DFT results

DFT (r2SCAN) gives Mn2O8P2Rb in P-1 a volume per atom of 14 A^3/atom.
r²SCAN+U gives F5FeOZr in Pm a volume per atom of 14 A^3/atom.
r²SCAN+U gives NiO5RbSm2 in Pnma a ΔHf of -2.6 eV per atom.
DFT (r2SCAN) predicts that B4NaNi4Y in C2 has a volume per atom of 12 A^3/atom.
r²SCAN+U gives ClF2Fe in Cc a volume per atom of 15 A^3/atom.
DFT (r2SCAN) predicts that Cs3TaTe5 in Cmc21 has a volume per atom of 42 A^3/atom.
Experiment gives Na3AlP2 (Ibam) a density of 1.94 g/cm³ (orthorhombic, calculated from X-ray cell). DFT (r2SCAN) gives Na3AlP2 in Ibam a ρ of 1.96 g/cc, a decomposition energy (negative if stable) of -73 meV atom⁻¹ and a cohesion energy of 2.92 eV per atom.
DFT (r2SCAN) gives BaLiO9P3 in R3 a magnetic moment of 0.0 μ_B/atom.